[PBEsol] Mg2KInS4 (I-42m): ΔHf = -1.11 eV per atom
[PET-OMat-S (machine-learned potential)] Co3Ni (Pm-3m), at 3 GPa (remark: without LO-TO splitting): top zone-centre optical mode = 262 cm^-1
[HISS+SOC] Hf3P4 (I-43d): calculated VBM–CBM gap = 0.00 eV
[DD-RSH-CAM] B1 CaO, -1% biaxial strain parallel to (111): calculated min. direct gap = 7.384 eV; vs lab value: unstrained CaO (NaCl type, Fm-3m): smallest direct gap 6.88 eV (single crystal, 2 K, direct gap at X point)
[optB86b-vdW] Pd5Pb (C2/m): density of states within about 0.2 eV of the Fermi energy = 0.690 states/eV per atom
[r2SCAN] Cu2Ge2Zr (I4/mmm): length of lattice vector a = 3.816 Å, c-axis length = 10.58 Å, ρ = 7.837 g/cc, average distance from each atom to its closest neighbor = 2.506 Å
[MVS] As2BaNi (Cmcm): density of states within about 0.2 eV of the Fermi energy = 0.382 states/eV per atom
[r2SCAN+D3(BJ)-ATM] Br2Fr2K2O (I4/mmm), fixed Fr2K2OI2 cell (remark: without LO-TO splitting): top zone-centre optical mode = 266 cm^-1
[r2SCAN+SOC] S3SeSnV (P3m1), fixed SnTaS3Se cell: magnetic moment = 0.17 μ_B/atom
[PBEsol+SOC] PtTa (P4/nmm), +3% biaxial strain parallel to (100): density of states within about 0.2 eV of the Fermi energy = 0.491 states/eV per atom, average Fermi velocity = 5.341 10⁵ m/s
[LDA] ordered HgSe0.75Te0.25 (R3m), +2.4% biaxial strain parallel to (11-20): lowest optical phonon frequency at Γ (imaginary shown as negative) = 19.17 cm^-1
[optB88-vdW] AgMgY2 (P4/mmm): atomic volume = 25.0 Å^3/atom
[mBEEF] AlCNbTi (P-3m1): atomic volume = 14.0 Å^3/atom
[PET-MAD-S 1.6 (machine-learned potential)] MgPbSSe (P4/mmm): elastic stiffness constant C44 = 25.06 GPa, ν (Hill average) = 0.268, longitudinal acoustic velocity (polycrystalline average) = 4.226 km/s, transverse elastic wave velocity in the polycrystal = 2.380 km/s, Debye temperature ΘD from the average sound velocity = 271.9 K
[HSE06] HfPt2 (I4/mmm): density of states within about 0.2 eV of the Fermi energy = 0.417 states/eV per atom, average Fermi velocity = 5.401 10⁵ m/s, Hill-averaged shear modulus GH = 57.99 GPa, VRH Young's modulus = 159.0 GPa, ν (Hill average) = 0.371
[LDA+U] AuCu4Er (F-43m): density of states within about 0.2 eV of the Fermi energy = 0.567 states/eV per atom, spin polarisation in the vicinity of the Fermi level = -6.18 %, maximum atom-resolved spin moment = 2.966 μB
[PBEsol on HSE06 bands with spin–orbit coupling] LiSbSe2 (R-3m): orientation-averaged electron mobility at 300 K = 174.6 cm²/Vs, μn (⊥ c, T = 300 K) = 223.8 cm²/Vs, 300 K electron mobility along the crystallographic c-axis = 75.98 cm²/Vs, Tr(μh)/3 at T = 300 K = 22.92 cm²/Vs, basal-plane μp at 300 K = 19.92 cm²/Vs, 300 K hole mobility along the crystallographic c axis = 28.90 cm²/Vs
[PBEsol] Ge4HfLu (Pm): calculated VBM–CBM gap = 0.00 eV
[PBEsol] BaO3Zn2 (Immm): static k value = 26.8
[PET-MAD-S 1.6 (machine-learned potential)] Pd2Ti3 (I4/mmm): lowest optical phonon frequency at Γ (imaginary shown as negative) = 109.8 cm^-1
[HISS] cubic BaO3Ti: calculated VBM–CBM gap = 3.99 eV; vs lab value: band gap 3.41 eV (thermal gap from high-temperature equilibrium conductivity (above 600 C), conductivity minimum vs PO2)
[r2SCAN] HfFe5 (Cmmm): atomic volume = 13.0 Å^3/atom
[PBEsol+DMFT] In2Pd3Sc2 (R-3m): maximum PM-phase persistent d-shell moment = 0.023 μB, instantaneous d-shell moment (maximum over sites) = 0.714 μB, quasiparticle mass enhancement factor m*/mb = 1.005
[HSE06+D3] fluorite-type BaBr2: calculated VBM–CBM gap = 5.78 eV
[r2SCAN+D4] Ra4SO3 (C2/m): atomic volume = 27.1 Å^3/atom
[PET-OMat-S (machine-learned potential)] K2NiF4-type Ca2O4Si: average κL at 300 K = 11.35 W m⁻¹ K⁻¹, phonon thermal conductivity perpendicular to the c-axis at 300 K = 12.34 W m⁻¹ K⁻¹, lattice thermal conductivity κL along c at 300 K = 9.363 W m⁻¹ K⁻¹, κl,avg (300 K, no isotope scattering) = 11.46 W m⁻¹ K⁻¹
[PBEsol] ordered PbSe0.5S0.25Te0.25 (Cmmm): B0 = 52 GPa
[HSE06] Hf3TaC4 (Pmmm): density of states within about 0.2 eV of the Fermi energy = 0.160 states/eV per atom
[PBEsol] BaGe2Li2Mg2 (R-3m): ΔHf = -0.46 eV per atom
[HSE06] ordered CdS0.2Te0.8 (R3m): calculated min. direct gap = 1.123 eV
[PBEsol] CoIrRu2Sc2 (C2/m): ΔHf = -0.47 eV per atom
[WC] Ba2ZrTiN4 (P4mm): calculated VBM–CBM gap = 0.80 eV